Simulation summary

Compound & Method & Remark & Result \\
\hline
tetragonal BiOI (001)/cubic ZnSe (100) junction & r2SCAN+rVV10 & - & work of separation 0.35 J/m²; shortest distance across 3.24 Å; interface dipole -0.65 eV \\
junction between In$_{0.625}$Al$_{0.375}$As$_{0.6875}$Sb$_{0.3125}$ and In$_{0.875}$Ga$_{0.125}$As$_{0.8125}$Sb$_{0.1875}$, strained to InAs (001) & HSE06 with spin–orbit coupling & - & electron barrier from the first layer into the second -0.543 eV; hole barrier from the first layer into the second -0.075 eV; computed first layer's gap 0.767 eV; computed second layer's gap 0.149 eV \\
Ni3Si on Ge(001) & r2SCAN with HSE06 band edges & - & electron barrier 0.62 eV; hole barrier 0.03 eV \\
junction between β-(Al0.25Ga0.75)2O3 and β-Al0.75In0.25GaO3, strained to β-(Al0.25Ga0.75)2O3 (010) & a dielectric-dependent hybrid with spin–orbit coupling & this method failed a lab check: barrier for holes & hole barrier from the first layer into the second 0.004 eV \\
tetragonal Sr$_4$As$_2$O (001) covered by orthorhombic AlGaN$_2$ (010) [wurtzite (10-10)] & r2SCAN+rVV10 with HSE06 band edges & - & valence offset (film less substrate) -0.90 eV; conduction offset (film less substrate) 1.74 eV \\
C15 YRh$_2$ (111)/InSe (0001) [P$\bar{6}$m2] junction & r2SCAN+rVV10 & - & shortest distance across 2.42 Å; interface dipole -1.45 eV \\
SiO$_2$(amorphous)/HfO$_2$(largely crystalline) with a layer of 75% Nb–25% Mo mixed oxide & r2SCAN with HSE06's opening & a learned potential made the glass & computed slab gap 3.637 eV \\
In$_2$AsP (110)/GdSi interface & r2SCAN with HSE06 band edges & this method failed a lab check: a barrier's change between two contacts on one III–V crystal; this method failed a lab check: a barrier's change between two nitrides or other such compounds on Si or Ge; 4f levels left out & electron barrier -0.24 eV; hole barrier 0.99 eV \\